| crystal | space group | system | theory | remark | E_f [eV] |
|---|---|---|---|---|---|
| NbW3Se6Te2 | P3m1 | neutral point defect W_{Te} (site 2 of 2), 36-atom host supercell, chemical potentials taken from the elemental phases | HSE | doubtful: it includes the strain energy of another functional's geometry | 4.35 |
| Cd5ZnS5Te | Cm | neutral point defect Va_{S} (site 3 of 5), 36-atom host supercell, chemical potentials taken from the elemental phases | r2SCAN+D3(BJ)+SOC | doubtful: it includes the strain energy of another functional's geometry | 3.50 |
| W3Si5C8 | Cm | neutral point defect Va_{W} (site 3 of 3), 32-atom host supercell, chemical potentials taken from the elemental phases | optB86b-vdW | doubtful: it includes the strain energy of another functional's geometry | 1.36 |
| Pd2AgSe4 | Fd-3m | neutral point defect Ag_{Pd}, 56-atom host supercell, chemical potentials taken from the elemental phases | GGA-PBEsol | - | 1.15 |
| La2Au3AgSi4 | P-4m2 | neutral point defect Va_{Si} (site 2 of 3), 30-atom host supercell, chemical potentials taken from the elemental phases | MACE-MPA-0 (machine-learned potential) | - | 0.30 |
| Fe5Co2Ni | Pm | neutral point defect Va_{Ni}, 32-atom host supercell, chemical potentials taken from the elemental phases | HSE | doubtful: it includes the strain energy of another functional's geometry | 1.84 |
| Ba2Pd3AgSb4 | P-4m2 | neutral point defect B_{i}, 30-atom host supercell, chemical potentials taken from the elemental phases | GGA-PBEsol | - | 1.75 |
| MnNi14As | P4/mmm | neutral point defect Va_{Ni} (site 1 of 5), 32-atom host supercell, chemical potentials taken from the elemental phases | PET-OMat-S (machine-learned potential) | - | 1.41 |
| Ca2RuRh3Si4 | P-4m2 | neutral point defect Va_{Ca}, 30-atom host supercell, chemical potentials taken from the elemental phases | OFR2 | doubtful: it includes the strain energy of another functional's geometry | 3.64 |
| Li4NbFe3O12 | P2 | neutral point defect Li_{Fe} (site 3 of 3), 40-atom host supercell, chemical potentials taken from the elemental phases | r2SCAN+rVV10 | not the ground state; doubtful: it includes the strain energy of another functional's geometry | 4.84 |
| Ta3Pd2 | I4/mmm | neutral Pd vacancy, 25-atom cell, Pd-rich | r2SCAN-L | doubtful: it includes the strain energy of another functional's geometry | 2.02 |
| K2NaAg3C6N6 | P-31m | neutral point defect Va_{N}, 36-atom host supercell, chemical potentials taken from the elemental phases | GGA-PBEsol | - | 5.78 |
| Na2SnF6 | P42/mnm | neutral point defect F_{i}, 36-atom host supercell, chemical potentials taken from the elemental phases | HSE | doubtful: it includes the strain energy of another functional's geometry | 0.97 |
| Ca2RhIn3 | P63/mmc | neutral In interstitial, 36-atom cell, from the pure elements | PET-OMat-S (machine-learned potential) | doubtful: a label or description may not fit the structure that was computed | 1.34 |
| FeCoNi4S8 | I-4m2 | neutral S vacancy (next to 1 Fe and 3 Ni), 28-atom cell, from the pure elements | DFT-LDA | doubtful: it includes the strain energy of another functional's geometry | 3.42 |
| Lu2Ge2O7 | C2/m | neutral Ge vacancy, 33-atom cell, from the pure elements | GGA-PBEsol | - | 12.34 |
| In3Ga3As4Sb2 | Pm | neutral point defect Ga_{Sb} (next to 1 Ga and 3 In), 24-atom host supercell, chemical potentials taken from the elemental phases | PET-OMAD-S (machine-learned potential) | - | 0.99 |
| Ta3Si2 | P4/mbm | neutral O interstitial, 30-atom cell, Si-rich | r²SCAN | - | -1.55 |
| ordered Cd0.5Hg0.25Zn0.25Se | P-4m2 | neutral point defect Va_{Zn}, 32-atom host supercell, chemical potentials taken from the elemental phases | mBEEF | - | 3.53 |
| Zr4AlC2Sb | P-6m2 | neutral point defect Zr_{Sb}, 32-atom host supercell, chemical potentials taken from the elemental phases | BEEF-vdW | doubtful: it includes the strain energy of another functional's geometry | 1.63 |
| TiTaRu6 | P4/mmm | neutral point defect C_{i}, 32-atom host supercell, chemical potentials taken from the elemental phases | AM05 | doubtful: it includes the strain energy of another functional's geometry | -1.06 |
| TlSe-type KInS2 | - | neutral point defect Va_{K}, 32-atom host supercell, chemical potentials taken from the elemental phases | HSE | doubtful: it includes the strain energy of another functional's geometry | 3.85 |
| MgZn7S7Se | P3m1 | neutral Zn vacancy (site 2 of 7), 48-atom cell, from the pure elements | MACE-MPA-0 (machine-learned potential) | - | 3.67 |
| LiAcSbH | P3m1 | neutral point defect Li_{i}, 32-atom host supercell, chemical potentials taken from the elemental phases | BEEF-vdW | doubtful | 1.55 |
| MgCdZnO3 | P-4m2 | neutral point defect Zn_{Mg}, 48-atom host supercell, chemical potentials taken from the elemental phases | vdW-DF-C09 | doubtful: it includes the strain energy of another functional's geometry | 2.37 |
| ordered Hf0.5Zr0.5Se1.25Te0.75 | P3m1 | neutral point defect Va_{Se} (site 5 of 5), 36-atom host supercell, chemical potentials taken from the elemental phases | HSE06+D3(BJ) | doubtful: it includes the strain energy of another functional's geometry | 4.57 |
| SnGe2SSe2 | P3m1 | neutral point defect Se_{Sn} (next to 3 S and 3 Se), 36-atom host supercell, chemical potentials taken from the elemental phases | MACE-MPA-0 (machine-learned potential) | - | 0.15 |
| ordered Cd0.25Zn0.75S0.75Se0.25 | P3m1 | neutral point defect Va_{Cd}, 32-atom host supercell, chemical potentials taken from the elemental phases | MACE-MPA-0 (machine-learned potential) | - | 2.68 |
| KLiSO4 | P63 | neutral Li vacancy, 42-atom cell, from the pure elements | SevenNet-0 (machine-learned potential) | - | 4.30 |
| ordered Mg0.5Zn0.5GaAlO4 | Imm2 | neutral point defect Va_{O} (next to 2 Al, 1 Ga and 1 Mg), 28-atom host supercell, chemical potentials taken from the elemental phases | r²SCAN | - | 6.60 |
| ScIn2CrS6 | R3 | neutral point defect Sc_{In} (site 1 of 2), 40-atom host supercell, chemical potentials taken from the elemental phases | PET-OMat-S (machine-learned potential) | - | -3.37 |
| ordered Cd0.5Hg0.25Zn0.25Te | Pm | neutral point defect Va_{Hg}, 32-atom host supercell, chemical potentials taken from the elemental phases | GGA-PBEsol | - | 1.71 |